HfNbAsP [P$\bar{6}$m2, no. 187] | PBEsol | formation energy per atom: -1.02 eV per atom
KCO$_3$ [R$\bar{3}$c, no. 167] | PBEsol | formation energy per atom: -1.43 eV per atom
BeAgVO4 [I-4] | RPA@r2SCAN | formation energy per atom: -2.06 eV per atom
Ti$_2$ZrS$_4$Se$_2$ [P3m1, no. 156] | HSE06+D3(BJ) | formation energy per atom: -1.53 eV per atom